- Ca$_{3}$Au$_{4}$Sn$_{4}$ in Immm: DFT-r2SCAN wavelength (dip in reflectance) 400 nm, reflectance (dip in reflectance) 54 %
- KLiNp$_{2}$Se$_{4}$ in Cmcm: r2SCAN+rVV10 field gradient Vzz (K) 0.80 ×10²¹ V/m², field gradient's asymmetry (K) 0.01, quadrupole coupling size (K) 1.17 MHz, highest NQR line (K) 0.586 MHz, field gradient Vzz (Li) -0.053 ×10²¹ V/m², field gradient's asymmetry (Li) 0.60
- VW$_{4}$Mo$_{3}$ in Immm: DFT-r2SCAN plasma frequency 6.78 eV, rms Fermi velocity 8.29 ×10⁵ m/s, resistivity times mean free path 9.74 ×10⁻¹⁶ Ω m², lowest plasma frequency 6.56 eV, highest plasma frequency 6.91 eV, resistivity times mean free path along best axis 9.45 ×10⁻¹⁶ Ω m²
- CsHo$_{2}$Ag$_{3}$Te$_{5}$ in Cmcm: r2SCAN+rVV10 elastic constant (C11) 73.7 GPa, elastic constant (C12) 35.3 GPa, elastic constant (C13) 17.4 GPa, elastic constant (C22) 59.0 GPa, elastic constant (C23) 20.8 GPa, elastic constant (C33) 74.2 GPa
- HfNF in P2$_{1}$/c: DFT-r2SCAN elastic constant (C46) 0.1 GPa
- C$_{11}$H$_{9}$N$_{3}$O in P$\bar{1}$: r2SCAN+SOC valence spin splitting 0.00 meV, valence spin splitting coefficient α 0.00 eV Å, conduction spin splitting 0.00 meV, conduction spin splitting coefficient α 0.00 eV Å
- CaAl$_{2}$Sn$_{2}$ in P$\bar{3}$m1: DFT-r2SCAN formation energy -0.28 eV/atom
- Cu$_{2}$HfTe$_{2}$Se in C2/m: DFT-r2SCAN distance to the next valence band 0.23 eV